Simulation summary

| Formula | Space group | Functional | Remark | net spin moment [μB/atom] |
|---|---|---|---|---|
| AgMg₂InSe₄ | Cm | r2SCAN+rVV10 | - | 0.00 |
| BaCoF₄ | Cmc2₁ | DFT (r2SCAN) | - | 0.00 |
| Ag₂CdSiSe₃S | Cm | DFT (r2SCAN) | - | 0.00 |
| ZnAs | Pbca | DFT (r2SCAN) | - | 0.00 |
| Ca(SCN)₂ | C2/c | DFT (r2SCAN) | - | 0.00 |
| AlTiN2 | R-3m | DFT (r2SCAN) | - | 0.00 |
| RaCd2P2 | P-3m1 | r2SCAN+rVV10 | - | 0.00 |
| Ca₃MgMnO₆ | R3̄c | r2SCAN+U | - | 0.00 |
| Ba₆Y₂Ga₄O₁₅ | P2/c | DFT (r2SCAN) | - | 0.00 |
| Ga2SnO4 | Ama2 | DFT (r2SCAN) | - | 0.00 |
| InS | Pnnm | DFT (r2SCAN) | - | 0.00 |
| Fe9ZnGe2 | P-3m1 | DFT (r2SCAN) | - | 1.88 |
| CuBe2GaSe4 | I-4 | DFT (r2SCAN) | - | 0.00 |
| Li₂SrSnSe₄ | I4̄2m | r2SCAN+rVV10 | - | 0.00 |
| (H₃O)I | R3m | r2SCAN+rVV10 | - | 0.00 |
| GdY₃V₄O₁₆ | C222 | DFT (r2SCAN) | the magnetic order is undecided | 0.29 |
| La₄MgMo₂O₁₂ | P1̄ | r2SCAN+U | - | 0.00 |
| LiLa₂FeO₆ | R3̄ | r2SCAN+U | - | 0.00 |
| Ir₂O₃ | R3̄c | DFT (r2SCAN) | - | 0.00 |
| ZrAsS | Immm | HSE06+D3 | - | 0.00 |
| (NH₄)₂Ni(H₂P₂O₇)₂·2H₂O | P1̄ | r2SCAN+U+rVV10 | the magnetic order is undecided | 0.05 |
| Pr₂IrSi₃ | P6/mmm | DFT (r2SCAN) | 4f moments left out | 0.00 |
| Sc₃ZnC | Imma | DFT (r2SCAN) | - | 0.00 |
| V₃AsN | Cmcm | DFT (r2SCAN) | - | 0.00 |
| Cu₂SnS₃ | Cc | DFT (r2SCAN) | - | 0.00 |
| Ga₃AlSe₄ | P6₃mc | r2SCAN+rVV10 | - | 0.00 |
| K₆Li₂MnW₆O₂₄·12H₂O | R3̄m | r2SCAN+U+rVV10 | the magnetic order is undecided | 0.04 |
| L21 Ni₂HfGa | - | DFT (r2SCAN) | - | 0.00 |
| Ir₂InB₂ | I4/mmm | DFT (r2SCAN) | - | 0.00 |
| Ta₆Co₁₆Si₇ G phase | - | DFT (r2SCAN) | the magnetic order is undecided | 0.00 |
| Ni13Ga9 | C2/m | DFT (r2SCAN) | - | 0.00 |
| Cu₂Hg₃P₁₀ | R3m | DFT (r2SCAN) | - | 0.00 |